Calculated properties

| formula | space group | case | functional | remark | result |
|---|---|---|---|---|---|
| Al7BN8 | Cm | Li on B's site, an ordered alloy | DD-RSH-CAM | - | distance between Li and its nearest neighbor N in the +4 charge state 1.96 Å; off-centre displacement of the Li atom at charge +4 1.06 Å; distance between Li and its nearest neighbor N in the +2 charge state 1.84 Å; off-centre displacement of the Li atom at charge +2 0.87 Å; distance between Li and its nearest neighbor N in the 0 charge state 1.95 Å; off-centre displacement of the Li atom at charge 0 0.35 Å |
| β-Si3N4(0001), bare and reconstructed | - | recoil ejection of Si from the surface, kick 25° from the outward normal at a random open azimuth to the Si atom, which has 3 Si-N bonds to the surface and lies 0.66 Å below the highest atom, 1.50 nm² cell at 0 K | RPBE on r²SCAN geometries | not checked against measurements | ΔE for removal of neutral Si to infinity (all atoms frozen) 12.21 eV |
| unfunctionalized TiN(100) | - | ordered monolayer of the carboxylic acid C8H8O2 (R-COOH → RCOO* + ½ H2, R = benzyl), 4.48 molecules per nm², 2 per cell | r²SCAN+rVV10 on rev-vdW-DF2 geometries | not checked against measurements | reaction energy per molecule relative to the uncoated surface and gas-phase molecules (negative = favorable) -2.94 eV; bare-substrate work function 2.78 eV |
| bare tetragonal SrTiO3(001), SrO-ended | - | ordered monolayer of the thiol C8H18S (R-SH → RS* + H*, R = octyl, H* on a surface anion), 3.3 molecules per nm², 1 per cell | BEEF-vdW on rev-vdW-DF2 geometries | not checked against measurements | reaction energy per molecule relative to the uncoated surface and gas-phase molecules (negative = favorable) -1.66 eV |
| substrate-free brookite-type TiO2 film ((010) orientation, 6 cation layers) | - | indexed on a 9.2 × 5.4 × 5.1 Å cell, with 5 H2O taken up on each face per 47 Å² cell | PBEsol on r²SCAN+rVV10 geometries | not checked against measurements; these methods wrongly put other TiO2 phases below rutile | E_rel (refs. bulk P42/mnm rutile and free H2O, 0 K) -204.6 meV per cation; energy of the bulk counterpart above bulk rutile (P42/mnm) -41.9 meV per cation |
| SiH2I2 on Si0.5Ge0.5(100) with mixed Si–Ge dimers, OH on the Si end and H on the Ge end, on alternate sides of the row | - | coverage 0.82 per nm², reacted: split into SiH2I (on Ge) and I (on Si), 1 I-Si bond opened | RPBE-D3//r²SCAN+rVV10 | not checked against measurements; one random arrangement of the alloy; other products may be lower | ΔE_ads, reactive, from the gas phase (exothermic < 0) -0.65 eV |
| Sr/Mo co-substituted Pca2₁ HfO2 (Sr on 6.25% of cation sites, Mo on 6.25% of cation sites) | - | stress-free, one quasi-random Hf28Sr2Mo2O64 cell, uniform polarization reversal with oxygen crossing the cation planes, through Pbcm | r2SCAN | the same calculation in r2SCAN+rVV10 missed its lab check; real films switch at far lower fields | intrinsic Ec from the steepest slope of the path (forward) 18.4 MV/cm; intrinsic Ec from the steepest slope of the path (backward) 16.9 MV/cm |
| ordered Hf0.5Zr0.5O2 | Pc, monoclinic | Sc–Sc defect pair (Sc_Hf–Sc_Hf), polar orthorhombic phase, Hf and Zr in alternate (001) planes, charge -1, spin 1/2, about C1 symmetry, nucleus: Sc with 7 O at 2.06 to 2.30 Å, part of the defect, 2.25 Å from the atom with the most spin | DD-PBE0 on HSE06 geometries | this charge is never the stable one | integrated spin magnetization in the atom's Voronoi volume -0.010 electrons |
| additional H atom in a-Ti47N33O20 | - | in one cell, at the highest saddle of the easiest endless path, with nearby atoms Ti 1.74, N 2.31, O 2.32 Å away, without zero-point energy | PBEsol on rescaled r²SCAN geometries | not checked against measurements; for H in metallic glasses such barriers are mostly above the measured ones; a learned potential made the glass | energy barrier to permeation per permeating atom measured from gas-phase H2 1.07 eV; Ea,diff 1.82 eV |
| gas-phase conversion of MoO2Cl2 to MoO2(CH3CH2O)Cl via protonolysis by CH3CH2OH with release of HCl | - | - | r²SCAN-D4//ωB97X-D3(BJ) | the same calculation in ωB97M-V missed its lab check on transition metals' reaction enthalpies | enthalpy change of the reaction at 298 K -2.4 kJ mol⁻¹ |
| cubic In2O3 | - | vacancy–Ga defect pair (V_In–Ga_In), on the In site with 6 O neighbours at a mean 2.18 Å and the In site with 6 O neighbours at a mean 2.19 Å, net spin 1 μB at charge -2 and 0 μB at charge -3, in a metastable form at charge -2 | DD-r²SCAN | one charge is never the lowest (negative U); such barriers missed their lab check, and real ones can be far lower | electron capture barrier Eb (classical, CCD, initial charge state q = -2) 0.00 eV; ΔEb for e⁻ capture (Marcus), initial charge state -2 0.00 eV |
| (110)-oriented GaP surface, otherwise free of adsorbates | - | reaction PH3(g) + CH3* → PH2* + CH4(g) (exchange with a surface group; the molecule's H atom bonds to the surface group's C atom, and the rest of the molecule stays on the surface) at a surface Ga atom, a neighbouring P bears H, 1.25 nm² cell | HSE06-D3(BJ)//r²SCAN+rVV10 | its k-points omit Γ, so the gap may be too wide | calculated gap between the highest occupied and lowest unoccupied levels of the unreacted thin slab (surface states included) 2.38 eV; ε_HOMO of the starting slab relative to the vacuum level -5.88 eV; E_LUMO of the slab vs. vacuum (before the step) -3.49 eV; calculated transition-state bandgap of the thin slab with surface states included 2.48 eV; calculated E_gap (thin slab, incl. surface states, after reaction, any gas product removed) 2.35 eV; post-reaction HOMO level of the slab relative to E_vac (any gaseous by-product removed) -5.98 eV |
| amorphous LaAlO3 network | - | reaction Al-O + H2O → Al-OH + H-O of one molecule with one Al-O bond, at one 1.73 Å bond picked as typical, with the attacked Al bonded to 4 O, and the leaving O to 2 Al and 2 La at angles of 84°, 118° and 131° to the bond | rev-vdW-DF2 on r²SCAN+rVV10 geometries | barely checked against measurements; a learned potential made the glass; other bonds change too; probably about 0.2 eV too low, to judge by coupled cluster on molecules; the search is unsure in glasses with a metal; includes the molecule's move from another atom, where it may react more easily; the attacked bond doesn't fully break | Ea (from the molecule's lowest state next to the bond) 1.42 eV |
| slab model of the monoclinic Hf0.5Zr0.5O2 (-111) surface (P21/c, free-standing, 6 cation layers) | - | Hf and Zr in alternate planes, bare, doped with 1 Ta for Hf and 1 N for O per 44 Å² cell, dopants in the second cation layer | PBEsol on r²SCAN+rVV10 geometries | not checked against measurements | energy of solution with monoclinic TaON as reactant and monoclinic HfO2 as product 0.300 eV per Ta; dopant-induced shift in the vacuum-level step ΔE_vac (dopant side minus far side) 0.09 eV |
| monoclinic ZrO2 | P21/c | Cl on O's site next to Nb on Zr's site, charge +1, spin 1/2, on the O site with 3 Zr at a mean 2.09 Å, about C1 symmetry, nucleus: Nb with 6 O at 2.03 to 2.20 Å and 1 Cl at 2.37 Å, part of the defect and with the most spin | HSE06 | transition-metal guests' couplings missed their lab check; much of the isotropic part may be the PAW potential's error; the PAW potential put a test molecule's isotropic part far off; the orbital term is left out, and may be large | isotropic part of the ⁹³Nb hyperfine tensor -249 MHz |
| gas-phase conversion of AlCl2F to AlCl3 via protonolysis by HCl with release of HF | - | - | ωB97M-V//ωB97X-D3(BJ) | - | enthalpy change of the reaction at 298 K 25.4 kJ mol⁻¹; Gibbs free energy of reaction at 100 °C and 1 bar 29.4 kJ mol⁻¹; Gibbs free energy of reaction at 200 °C and 1 bar 30.5 kJ mol⁻¹; Gibbs free energy of reaction at 300 °C and 1 bar 31.5 kJ mol⁻¹; Gibbs free energy of reaction at 400 °C and 1 bar 32.6 kJ mol⁻¹ |
| H2(ads) → 2 H(ads) on Si-terminated tetragonal MoSi2(112), Cl precoverage 8.1 nm⁻² | - | 1.24 nm² cell | RPBE//rev-vdW-DF2 | the surface itself rearranges; the layer rearranges into a lower form than its reference; the layer has a lower arrangement that the search missed; counts from the reactant's rearranged layer; may include a further rebuilding of the surface; DFT didn't follow the whole path | forward activation barrier from the adsorbed reactant 1.16 eV |
| Ni(CH2CHCH2)2* dissociation to Ni(CH2CHCH2)(CH2CHCH)* and H* on the Al/Ni-terminated NiAl(110) surface with 22.4 preadsorbed Ni atoms per nm² | - | 0.94 nm² cell | harmonic transition-state theory on rev-vdW-DF2 | this method missed its lab check on clean surfaces' barriers; the surface itself rearranges; may be too fast, as any rise to the separated fragments isn't counted | log10 of the reactive sticking coefficient at 300 °C 0.0 |
| polar orthorhombic (Pca21) Hf0.5Zr0.5O2 with Sn on 6.25% of the cation sites | - | (111) film at -2% biaxial strain, one quasi-random Hf15Zr15Sn2O64 cell | r²SCAN+rVV10 | - | ECN of Sn 6.7; mean bond length around Sn 2.109 Å; ECN of Hf 6.8; mean bond length around Hf 2.118 Å; ECN of Zr 6.8; mean bond length around Zr 2.131 Å |
| interstitial H in amorphous In-W-Zn-O with an In:W:Zn atomic ratio of 3:1:2 | - | 155-atom sample no. 2 | HSE06 | a learned potential made the glass; not checked against measurements; the RPA puts such levels lower in energy | +1/-1 charge-state transition level measured downward from the CBM (each charge at its preferred site, non-hydride configurations excluded at -1) -0.27 eV; energy of the conduction band minimum relative to the (+1/-1) transition level, between each charge state's most favourable site 0.24 eV |
| wurtzite AlN | P6_3mc, hexagonal | Pt on the Al site, charge -1, spin 1, about Cs symmetry, nucleus: Al with 4 N at 1.85 to 1.91 Å, 3.03 Å from the atom with the most spin | r²SCAN on HSE06 geometries | - | ²⁷Al quadrupolar coupling constant -4.55 MHz; integrated spin magnetization in the atom's Voronoi volume 0.003 electrons |
| missing O atom near the interface of noncrystalline Al2O3 with the β-Ga2O3(-201) surface | - | 5.0 Å into the amorphous Al2O3 from interface 1, total charge +2, reaction: H in the O vacancy + H on a nearby anion → the vacancy + H2 | HISS | one path at one site in one model; not checked against measurements | ΔE‡ (forward) 0.28 eV; Ea,rev 1.20 eV; reaction energy ΔEr (EFS − EIS) -0.92 eV |
| dissociation of adsorbed SiH2I2 into SiHI2* and H* on Ni-terminated δ-Ni2Si(100) (lattice parameters b < a < c) bearing 5.7 Cl atoms per nm² | - | 1.05 nm² cell | optB88-vdW//rev-vdW-DF2 | the same calculation in rev-vdW-DF2 missed its lab check on clean surfaces' barriers; an adsorbed state may be short-lived; it may split as it lands | forward activation barrier from the adsorbed reactant 0.31 eV |
| amorphous gallium zinc oxide with an atomic Ga:Zn ratio of 2:1 | - | O atom (neighbours Ga at 1.85 Å (which has 4 O), Ga at 1.87 Å (3 O), Zn at 2.17 Å (6 O); 2.92 Å from the defect) at an O vacancy (charge 0; the missing O was bonded to 2 Ga and 1 Zn; nearest metals Ga at 1.5 Å, Ga at 1.7 Å, Zn at 2.2 Å, Ga at 3.2 Å and Ga at 3.3 Å), 1 eV broadening, energy scale calibrated to ZnO's measured peak | r²SCAN with a full core hole | not checked against measurements; a learned potential made the glass | O K-edge absorption cross section at the 1st of 2 peaks 0.90 Mb; X-ray absorption cross-section σ at the 2nd of 2 O K-edge peaks 0.59 Mb |
| isolated Ag_ad on pseudomorphic Ag_2ML/Mo(110) | - | - | transition-state theory on r²SCAN+rVV10 | not checked against measurements; probably depends on the cell's size; the added element's arrangement is assumed | Γ_hop per path in the easiest direction at 25 °C 1.6e+08 s⁻¹; Γ_hop per path in the easiest direction at 100 °C 1.1e+09 s⁻¹; Γ_hop per path in the easiest direction at 250 °C 9.4e+09 s⁻¹; Γ_hop per path in the easiest direction at 400 °C 3.1e+10 s⁻¹ |
| rutile GeO2 | - | Cd on the Ge site, charge -1, spin 1/2, about D2h symmetry, nucleus: Ge with 6 O at 1.83 to 1.93 Å, 2.92 Å from the atom with the most spin, mean of 2 alike | PBEsol on HSE06 geometries | the isotropic part lacks core polarization | isotropic hyperfine coupling A_iso of the ⁷³Ge nucleus 7.35 MHz; b(⁷³Ge) (hyperfine tensor with A∥ = a + 2b) -0.19 MHz |
| Mo3Si | Pm-3n, cubic | freestanding nanowire (growth direction [110], diameter 0.64 nm), 15 atoms per repeat, as Mo11Si4 | PBEsol on rescaled r²SCAN geometries | functionals differ widely on its moments; its moments gain little, and may vanish with more k-points | N(EF) 1.01 states/(eV atom) |
| α-cristobalite SiO2 (101) with silanol number αOH = 4.9 nm⁻² (single silanols) | - | Ru atom (in CHO2Ru; bonded to 2 O, and to 2 O of the surface) of the adsorbed product of the step O-Ru(C5H5)* + HCOOH → O-Ru(O2CH)* + CpH (earlier: RuCp2 binds at O-H and loses Cp as CpH), coverage 0.61 per nm² | HSE06 ΔSCF on r²SCAN+rVV10 geometries | not checked against measurements; the product may have lower forms; about the mean of a spin-split line; less sure for a transition metal in a compound | core-level Ru 3d5/2 binding-energy shift (relative to Ru bonded to 10 C in gaseous RuCp2) 2.34 eV |
| amorphous In-Ga-Zn oxide (In:Ga:Zn = 1:1:2) | - | O atom (neighbours Zn at 1.92 Å (which has 4 O), Zn at 2.01 Å (3 O), Zn at 2.07 Å (4 O), Zn at 2.13 Å (4 O); 2.49 Å from the defect) at an O vacancy (charge 0; the missing O was bonded to 1 In and 3 Zn; nearest metals In at 1.6 Å, Zn at 1.8 Å, Zn at 2.3 Å, Zn at 2.4 Å and Ga at 3.6 Å), 1 eV broadening, energy scale calibrated to ZnO's measured peak | r²SCAN with half a core hole | not checked against measurements; a learned potential made the glass | O K-edge absorption cross section at the 1st of 4 peaks 1.34 Mb; X-ray absorption cross-section σ at the 2nd of 4 O K-edge peaks 0.84 Mb; O K-edge XAS peak height (absolute cross section, 3rd of 4 peaks) 0.66 Mb; photoabsorption cross-section σ at O K-edge peak 4 of 4 0.51 Mb |
| wurtzite GaN | P6_3mc, hexagonal | Fe–B defect pair (Fe_Ga–B_Ga), in its lowest form at each charge | HSE06 | not checked against measurements | algebraically smallest eigenvalue of Pij, the elastic dipole tensor, in the 0 charge state (positive if the crystal expands) -16.2 eV; intermediate eigenvalue of the elastic dipole tensor in charge state 0 (positive for lattice expansion) -16.1 eV; elastic dipole tensor, max. principal value (q = 0, > 0 for expansion) -14.7 eV |
| Al(CH3)2_ad on the IrAl(110) facet terminated by both Al and Ir and already bearing Cl adatoms at an areal density of 7.8 nm⁻² | - | 1.02 nm² cell | optB88-vdW//rev-vdW-DF2 | the same calculation in rev-vdW-DF2 missed its lab check on clean surfaces; it binds differently on the clean surface | shift in adsorption energy vs. the clean surface (positive if weaker) 0.12 eV |
| O/Au(111) with 6.9 O atoms nm⁻² adsorbed on the originally clean surface | - | removal of one surface atom as AuO(g), 0.87 nm² cell | rev-vdW-DF2//r²SCAN+rVV10 | not checked against measurements; a rebuilt layer, which a real surface needn't reach; an upper bound | removal energy at the easiest site found, with any ligands taken from the surface 4.27 eV |